DFT results

| Compound | Case | Functional | Remark | Shortest bond length between an O atom of the adsorbate and an Hf atom of the surface [angstrom] | H-bond distance (shortest), adsorbate O-H donor, H···O acceptor [angstrom] | Largest change in O–H bond distance upon adsorption [angstrom] | Largest adsorption-induced change in O-O bond length [angstrom] |
|---|---|---|---|---|---|---|---|
| H₂O₂ on amorphous HfO₂ with 6.7 OH/nm² | adsorbed as the whole molecule, 0.84 per square nanometre | r2SCAN+rVV10 | one small patch, and a learned potential made the glass | 2.38 | 1.58 | 0.054 | 0.008 |